Computed values

When RhBi3 (Pnma, #62) (DFT-r2SCAN optimised structure, b0 < a0 < c0) is calculated with GGA-PBEsol (remark: without dispersion, so weakly bound layers or chains may lie too far apart), the ballistic-limit conductance per cross-sectional area, current crossing the (001) plane is 0.289 ×10¹⁵ S/m², the ballistic-limit conductance per cross-sectional area, current crossing the (100) plane is 0.271 ×10¹⁵ S/m², the ballistic-limit conductance per cross-sectional area, current crossing the (010) plane is 0.435 ×10¹⁵ S/m², the ballistic-limit conductance per cross-sectional area, current crossing the (110) plane is 0.413 ×10¹⁵ S/m², the ballistic-limit conductance per cross-sectional area, current crossing the (101) plane is 0.287 ×10¹⁵ S/m² and the ballistic-limit conductance per cross-sectional area, current crossing the (011) plane is 0.417 ×10¹⁵ S/m². When LuNi2Si2 (I4/mmm, #139) (r²SCAN geometry) is calculated with r²SCAN, the ballistic-limit conductance per cross-sectional area, current crossing the (001) plane is 0.880 ×10¹⁵ S/m², the ballistic-limit conductance per cross-sectional area, current crossing the (100) plane is 0.701 ×10¹⁵ S/m², the ballistic-limit conductance per cross-sectional area, current crossing the (110) plane is 0.666 ×10¹⁵ S/m², the ballistic-limit conductance per cross-sectional area, current crossing the (101) plane is 0.745 ×10¹⁵ S/m² and the ballistic-limit conductance per cross-sectional area, current crossing the (111) plane is 0.696 ×10¹⁵ S/m². When fluorite-type LuH2 (Fm-3m) (r2SCAN structure) is calculated with r2SCAN+SOC, the ballistic-limit conductance per cross-sectional area, current crossing the (001) plane is 0.495 ×10¹⁵ S/m², the ballistic-limit conductance per cross-sectional area, current crossing the (110) plane is 0.534 ×10¹⁵ S/m² and the ballistic-limit conductance per cross-sectional area, current crossing the (111) plane is 0.567 ×10¹⁵ S/m². We ran r²SCAN on La4MgIr (F-43m) (r2SCAN structure) and found that its ballistic-limit conductance per cross-sectional area, current crossing the (001) plane is 0.170 ×10¹⁵ S/m², its ballistic-limit conductance per cross-sectional area, current crossing the (110) plane is 0.166 ×10¹⁵ S/m² and its ballistic-limit conductance per cross-sectional area, current crossing the (111) plane is 0.168 ×10¹⁵ S/m². We ran HSE on LaNiGa2 (Cmmm, #65) (crystal structure from r2SCAN, cell edges a, c, b in order of increasing length) and found that its ballistic-limit conductance per cross-sectional area, current crossing the (111) plane is 0.674 ×10¹⁵ S/m². When rocksalt lanthanum monoselenide (r²SCAN geometry) is calculated with r2SCAN+SOC (remark: without dispersion, so weakly bound layers or chains may lie too far apart), the ballistic-limit conductance per cross-sectional area, current crossing the (001) plane is 0.585 ×10¹⁵ S/m², the ballistic-limit conductance per cross-sectional area, current crossing the (110) plane is 0.613 ×10¹⁵ S/m² and the ballistic-limit conductance per cross-sectional area, current crossing the (111) plane is 0.624 ×10¹⁵ S/m². We ran r²SCAN on YPd5Al2 (I4/mmm, #139) (r²SCAN geometry) and found that its ballistic-limit conductance per cross-sectional area, current crossing the (001) plane is 0.240 ×10¹⁵ S/m², its ballistic-limit conductance per cross-sectional area, current crossing the (100) plane is 0.376 ×10¹⁵ S/m², its ballistic-limit conductance per cross-sectional area, current crossing the (110) plane is 0.423 ×10¹⁵ S/m², its ballistic-limit conductance per cross-sectional area, current crossing the (101) plane is 0.375 ×10¹⁵ S/m² and its ballistic-limit conductance per cross-sectional area, current crossing the (111) plane is 0.417 ×10¹⁵ S/m². We ran HSE on ZrAu3 (Pmmn, #59) (with b the longer of the a and b axes) (remark: not checked against measurements) and found that its ballistic-limit conductance per cross-sectional area, current crossing the (001) plane is 0.386 ×10¹⁵ S/m², its ballistic-limit conductance per cross-sectional area, current crossing the (100) plane is 0.461 ×10¹⁵ S/m², its ballistic-limit conductance per cross-sectional area, current crossing the (010) plane is 0.691 ×10¹⁵ S/m², its ballistic-limit conductance per cross-sectional area, current crossing the (110) plane is 0.534 ×10¹⁵ S/m², its ballistic-limit conductance per cross-sectional area, current crossing the (101) plane is 0.457 ×10¹⁵ S/m² and its ballistic-limit conductance per cross-sectional area, current crossing the (011) plane is 0.547 ×10¹⁵ S/m². We ran GGA-PBEsol on antiperovskite Ti3AlC (r²SCAN geometry) (remark: the lattice has imaginary phonons at 295 K in one or more functionals) and found that its ballistic-limit conductance per cross-sectional area, current crossing the (001) plane is 0.484 ×10¹⁵ S/m², its ballistic-limit conductance per cross-sectional area, current crossing the (110) plane is 0.448 ×10¹⁵ S/m² and its ballistic-limit conductance per cross-sectional area, current crossing the (111) plane is 0.447 ×10¹⁵ S/m². When MAX-phase V2GaC (r²SCAN geometry) is calculated with r²SCAN, the ballistic-limit conductance per cross-sectional area, current crossing the (0001) plane is 0.441 ×10¹⁵ S/m², the ballistic-limit conductance per cross-sectional area, current crossing the (10-10) plane is 0.700 ×10¹⁵ S/m², the ballistic-limit conductance per cross-sectional area, current crossing the (11-20) plane is 0.697 ×10¹⁵ S/m² and the ballistic-limit conductance per cross-sectional area, current crossing the (10-11) plane is 0.698 ×10¹⁵ S/m². We ran HSE on Chevrel phase LiMo6Se8 (r²SCAN geometry) and found that its ballistic-limit conductance per cross-sectional area, current crossing the (0001) plane is 0.147 ×10¹⁵ S/m², its ballistic-limit conductance per cross-sectional area, current crossing the (10-10) plane is 0.176 ×10¹⁵ S/m², its ballistic-limit conductance per cross-sectional area, current crossing the (11-20) plane is 0.171 ×10¹⁵ S/m² and its ballistic-limit conductance per cross-sectional area, current crossing the (10-11) plane is 0.154 ×10¹⁵ S/m². We ran HSE on A15 Nb3Sb (r²SCAN geometry) and found that its ballistic-limit conductance per cross-sectional area, current crossing the (001) plane is 0.214 ×10¹⁵ S/m², its ballistic-limit conductance per cross-sectional area, current crossing the (110) plane is 0.225 ×10¹⁵ S/m² and its ballistic-limit conductance per cross-sectional area, current crossing the (111) plane is 0.233 ×10¹⁵ S/m². When Al8Mo3 (C2/m) is calculated with GGA-PBEsol (remark: not checked against measurements; it has a gap in HSE06, so may be no metal), the ballistic-limit conductance per cross-sectional area, current crossing the (001) plane is 0.0203 ×10¹⁵ S/m², the ballistic-limit conductance per cross-sectional area, current crossing the (100) plane is 0.0237 ×10¹⁵ S/m², the ballistic-limit conductance per cross-sectional area, current crossing the (010) plane is 0.0167 ×10¹⁵ S/m², the ballistic-limit conductance per cross-sectional area, current crossing the (110) plane is 0.0177 ×10¹⁵ S/m², the ballistic-limit conductance per cross-sectional area, current crossing the (101) plane is 0.0228 ×10¹⁵ S/m² and the ballistic-limit conductance per cross-sectional area, current crossing the (011) plane is 0.0173 ×10¹⁵ S/m². We ran GGA-PBEsol on ZrCo3B2 (P6/mmm, #191) (r²SCAN geometry) (remark: the lattice has imaginary phonons at 295 K in one or more functionals) and found that its ballistic-limit conductance per cross-sectional area, current crossing the (0001) plane is 1.22 ×10¹⁵ S/m², its ballistic-limit conductance per cross-sectional area, current crossing the (10-10) plane is 0.422 ×10¹⁵ S/m², its ballistic-limit conductance per cross-sectional area, current crossing the (11-20) plane is 0.415 ×10¹⁵ S/m² and its ballistic-limit conductance per cross-sectional area, current crossing the (10-11) plane is 1.04 ×10¹⁵ S/m². When LuCu2 (Imma, #74) (structure optimized with r2SCAN, axes chosen so that c > b > a) is calculated with r2SCAN+SOC, the ballistic-limit conductance per cross-sectional area, current crossing the (001) plane is 0.519 ×10¹⁵ S/m², the ballistic-limit conductance per cross-sectional area, current crossing the (100) plane is 0.763 ×10¹⁵ S/m², the ballistic-limit conductance per cross-sectional area, current crossing the (010) plane is 0.523 ×10¹⁵ S/m², the ballistic-limit conductance per cross-sectional area, current crossing the (110) plane is 0.749 ×10¹⁵ S/m², the ballistic-limit conductance per cross-sectional area, current crossing the (101) plane is 0.710 ×10¹⁵ S/m² and the ballistic-limit conductance per cross-sectional area, current crossing the (011) plane is 0.525 ×10¹⁵ S/m². We ran LAK on orthorhombic iridium monosilicide (remark: not checked against measurements; the lattice has imaginary phonons at 295 K in one or more functionals) and found that its ballistic-limit conductance per cross-sectional area, current crossing the (111) plane is 0.567 ×10¹⁵ S/m² and its orientation-averaged ballistic conductance per unit area is 0.433 ×10¹⁵ S/m². When Mo2CoB2 (Immm) is calculated with RPBE (remark: not checked against measurements), the ballistic-limit conductance per cross-sectional area, current crossing the (111) plane is 0.694 ×10¹⁵ S/m² and the orientation-averaged ballistic conductance per unit area is 0.677 ×10¹⁵ S/m². We ran r²SCAN on Lu3Ru2Ge3 (Cmcm, #63) (structure optimized with r2SCAN, axes chosen so that c > b > a) and found that its ballistic-limit conductance per cross-sectional area, current crossing the (111) plane is 0.286 ×10¹⁵ S/m². When LaZnSn (P6_3/mmc, #194) (r²SCAN geometry) is calculated with r2SCAN+SOC, the ballistic-limit conductance per cross-sectional area, current crossing the (0001) plane is 0.0626 ×10¹⁵ S/m², the ballistic-limit conductance per cross-sectional area, current crossing the (10-10) plane is 0.0940 ×10¹⁵ S/m², the ballistic-limit conductance per cross-sectional area, current crossing the (11-20) plane is 0.0949 ×10¹⁵ S/m² and the ballistic-limit conductance per cross-sectional area, current crossing the (10-11) plane is 0.0944 ×10¹⁵ S/m². When NiAs-type scandium monotelluride (P6_3/mmc, #194) (r²SCAN geometry) is calculated with HSE (remark: without dispersion, so weakly bound layers or chains may lie too far apart), the ballistic-limit conductance per cross-sectional area, current crossing the (0001) plane is 0.503 ×10¹⁵ S/m², the ballistic-limit conductance per cross-sectional area, current crossing the (10-10) plane is 0.273 ×10¹⁵ S/m², the ballistic-limit conductance per cross-sectional area, current crossing the (11-20) plane is 0.288 ×10¹⁵ S/m² and the ballistic-limit conductance per cross-sectional area, current crossing the (10-11) plane is 0.340 ×10¹⁵ S/m². We ran LAK on eta2-CuAl (C2/m, #12) (remark: not checked against measurements) and found that its ballistic-limit conductance per cross-sectional area, current crossing the (001) plane is 0.614 ×10¹⁵ S/m², its ballistic-limit conductance per cross-sectional area, current crossing the (100) plane is 0.546 ×10¹⁵ S/m², its ballistic-limit conductance per cross-sectional area, current crossing the (010) plane is 0.627 ×10¹⁵ S/m², its ballistic-limit conductance per cross-sectional area, current crossing the (110) plane is 0.625 ×10¹⁵ S/m², its ballistic-limit conductance per cross-sectional area, current crossing the (101) plane is 0.578 ×10¹⁵ S/m² and its ballistic-limit conductance per cross-sectional area, current crossing the (011) plane is 0.657 ×10¹⁵ S/m². When IrCuAl2 (Cmme) (r2SCAN structure, axes a < c < b) is calculated with r2SCAN+SOC, the ballistic-limit conductance per cross-sectional area, current crossing the (001) plane is 0.0618 ×10¹⁵ S/m², the ballistic-limit conductance per cross-sectional area, current crossing the (100) plane is 0.111 ×10¹⁵ S/m², the ballistic-limit conductance per cross-sectional area, current crossing the (010) plane is 0.102 ×10¹⁵ S/m², the ballistic-limit conductance per cross-sectional area, current crossing the (110) plane is 0.116 ×10¹⁵ S/m², the ballistic-limit conductance per cross-sectional area, current crossing the (101) plane is 0.103 ×10¹⁵ S/m² and the ballistic-limit conductance per cross-sectional area, current crossing the (011) plane is 0.0795 ×10¹⁵ S/m². When L12 ZrRh3 (r²SCAN geometry) is calculated with GGA-PBEsol, the ballistic-limit conductance per cross-sectional area, current crossing the (001) plane is 1.03 ×10¹⁵ S/m², the ballistic-limit conductance per cross-sectional area, current crossing the (110) plane is 1.04 ×10¹⁵ S/m² and the ballistic-limit conductance per cross-sectional area, current crossing the (111) plane is 1.06 ×10¹⁵ S/m². When PtPb2 (I4/mcm, #140) (r²SCAN geometry) is calculated with HSE, the ballistic-limit conductance per cross-sectional area, current crossing the (001) plane is 0.461 ×10¹⁵ S/m², the ballistic-limit conductance per cross-sectional area, current crossing the (100) plane is 0.609 ×10¹⁵ S/m², the ballistic-limit conductance per cross-sectional area, current crossing the (110) plane is 0.606 ×10¹⁵ S/m², the ballistic-limit conductance per cross-sectional area, current crossing the (101) plane is 0.526 ×10¹⁵ S/m² and the ballistic-limit conductance per cross-sectional area, current crossing the (111) plane is 0.548 ×10¹⁵ S/m². When CaBe2Ge2-type YIr2Si2 (r²SCAN geometry) is calculated with GGA-PBEsol, the ballistic-limit conductance per cross-sectional area, current crossing the (001) plane is 0.250 ×10¹⁵ S/m², the ballistic-limit conductance per cross-sectional area, current crossing the (100) plane is 0.569 ×10¹⁵ S/m², the ballistic-limit conductance per cross-sectional area, current crossing the (110) plane is 0.569 ×10¹⁵ S/m², the ballistic-limit conductance per cross-sectional area, current crossing the (101) plane is 0.544 ×10¹⁵ S/m² and the ballistic-limit conductance per cross-sectional area, current crossing the (111) plane is 0.552 ×10¹⁵ S/m². When YCoGa5 (P4/mmm) (r2SCAN structure) is calculated with LAK, the ballistic-limit conductance per cross-sectional area, current crossing the (001) plane is 0.276 ×10¹⁵ S/m², the ballistic-limit conductance per cross-sectional area, current crossing the (100) plane is 0.462 ×10¹⁵ S/m², the ballistic-limit conductance per cross-sectional area, current crossing the (110) plane is 0.491 ×10¹⁵ S/m², the ballistic-limit conductance per cross-sectional area, current crossing the (101) plane is 0.427 ×10¹⁵ S/m² and the ballistic-limit conductance per cross-sectional area, current crossing the (111) plane is 0.463 ×10¹⁵ S/m². When ditantalum silicide (Ta2Si) (I4/mcm, #140) is calculated with TASK (remark: not checked against measurements), the ballistic-limit conductance per cross-sectional area, current crossing the (001) plane is 0.525 ×10¹⁵ S/m², the ballistic-limit conductance per cross-sectional area, current crossing the (100) plane is 0.426 ×10¹⁵ S/m², the ballistic-limit conductance per cross-sectional area, current crossing the (110) plane is 0.434 ×10¹⁵ S/m², the ballistic-limit conductance per cross-sectional area, current crossing the (101) plane is 0.485 ×10¹⁵ S/m², the ballistic-limit conductance per cross-sectional area, current crossing the (111) plane is 0.487 ×10¹⁵ S/m² and the orientation-averaged ballistic conductance per unit area is 0.470 ×10¹⁵ S/m². We ran HSE on La4Pb3 (I-43d, #220) (r²SCAN geometry) (remark: its Fermi surface is small, so slight doping could change this greatly; it has a gap, or nearly one, in some functional, so may be no metal) and found that its ballistic-limit conductance per cross-sectional area, current crossing the (001) plane is 0.0129 ×10¹⁵ S/m², its ballistic-limit conductance per cross-sectional area, current crossing the (110) plane is 0.0117 ×10¹⁵ S/m² and its ballistic-limit conductance per cross-sectional area, current crossing the (111) plane is 0.0120 ×10¹⁵ S/m². We ran HSE on Nb5GaSn2 (I4/mcm, #140) (r²SCAN geometry) and found that its ballistic-limit conductance per cross-sectional area, current crossing the (001) plane is 0.407 ×10¹⁵ S/m², its ballistic-limit conductance per cross-sectional area, current crossing the (100) plane is 0.270 ×10¹⁵ S/m², its ballistic-limit conductance per cross-sectional area, current crossing the (110) plane is 0.272 ×10¹⁵ S/m², its ballistic-limit conductance per cross-sectional area, current crossing the (101) plane is 0.398 ×10¹⁵ S/m² and its ballistic-limit conductance per cross-sectional area, current crossing the (111) plane is 0.384 ×10¹⁵ S/m². When Ta3B4 (Immm, #71) (structure optimized with r2SCAN, axes chosen so that c > b > a) is calculated with GGA-PBEsol, the ballistic-limit conductance per cross-sectional area, current crossing the (111) plane is 0.731 ×10¹⁵ S/m². When FeB-type hafnium monosilicide is calculated with HSE (remark: not checked against measurements), the ballistic-limit conductance per cross-sectional area, current crossing the (001) plane is 0.211 ×10¹⁵ S/m², the ballistic-limit conductance per cross-sectional area, current crossing the (100) plane is 0.223 ×10¹⁵ S/m², the ballistic-limit conductance per cross-sectional area, current crossing the (010) plane is 0.240 ×10¹⁵ S/m², the ballistic-limit conductance per cross-sectional area, current crossing the (110) plane is 0.233 ×10¹⁵ S/m², the ballistic-limit conductance per cross-sectional area, current crossing the (101) plane is 0.220 ×10¹⁵ S/m² and the ballistic-limit conductance per cross-sectional area, current crossing the (011) plane is 0.235 ×10¹⁵ S/m². We ran HSE on CsHg2 (Imma) (r2SCAN structure, axes a < b < c) and found that its ballistic-limit conductance per cross-sectional area, current crossing the (111) plane is 0.266 ×10¹⁵ S/m².